Calculated properties

cubic Mg<sub>3</sub>MnS<sub>4</sub> in P-43m by derived from displacements and Berry phases for the dielectric response (r²SCAN) => mean frequency of the polar vibrations 318 cm⁻¹
spinel MnFe<sub>2</sub>O<sub>4</sub> by derived from displacements and Berry phases for the dielectric response (r²SCAN+U) => mean frequency of the polar vibrations 316 cm⁻¹
orthorhombic NaSrVF<sub>6</sub> in P2<sub>1</sub>2<sub>1</sub>2<sub>1</sub> by derived from displacements and Berry phases for the dielectric response (r²SCAN+U) => mean frequency of the polar vibrations 90 cm⁻¹
Ni2FeSbO6 in R3 by derived from displacements and Berry phases for the dielectric response (r²SCAN+U) => mean frequency of the polar vibrations 326 cm⁻¹
trigonal Ba<sub>3</sub>Fe<sub>3</sub>SbSi<sub>2</sub>O<sub>14</sub> in P321 by derived from displacements and Berry phases for the dielectric response (r²SCAN+U) => mean frequency of the polar vibrations 108 cm⁻¹
monoclinic Ag<sub>2</sub>NiMnO<sub>4</sub> in P2/c by derived from displacements and Berry phases for the dielectric response (r²SCAN+U) => mean frequency of the polar vibrations 245 cm⁻¹
monoclinic Li<sub>2</sub>MnSnSe<sub>4</sub> in Pc by derived from displacements and Berry phases for the dielectric response (r²SCAN) => mean frequency of the polar vibrations 196 cm⁻¹
rhombohedral NiGe(BO<sub>3</sub>)<sub>2</sub> in R-3 by derived from displacements and Berry phases for the dielectric response (r²SCAN+U) => mean frequency of the polar vibrations 344 cm⁻¹